Computed values

formula & case & functional & remark & result \\
\hline
amorphous SiO$_{2}$ with a surface OH concentration of 4.1 × 10¹⁴ cm⁻² & etch step (*O)3Si(OH) + H2O(g) + NH3(g) → (*O)2Si(OH)2 + *OH + NH3(g) (H2O breaking the Si-O back bond, with NH3 as the proton's relay), at the Si that starts bonded to O at 1.59, O at 1.62, O at 1.64 and O at 1.65 Å, whose 1.62 Å bond breaks, 1.45 nm² cell & r2SCAN+rVV10 & this method missed its lab check on barriers; one patch of a glass that a learned potential made; one site of one small amorphous model; the saddle covers only part of the step; the surface is metastable, as it has a lower form & activation barrier (from the adsorbed state) 0.98 eV; transition-state energy (relative to the separated reactants) -0.61 eV; reverse barrier (from the adsorbed products) 0.12 eV \\
otherwise H-terminated Si(001)-(2×1) with rebonded SB steps & reaction SiHCl3(g) → SiCl3* + H* (dissociative adsorption) at the two atoms of the upper terrace's last dimer (bare Si and bare Si), 4.73 nm² cell & rev-vdW-DF2//r2SCAN+rVV10 & r2SCAN+rVV10 missed its lab check on barriers & activation barrier (from the adsorbed state) 0.37 eV; transition-state energy (relative to the separated reactants) 0.03 eV; reverse barrier 2.31 eV; overall barrier (largest rise from any state to a later one) 0.37 eV \\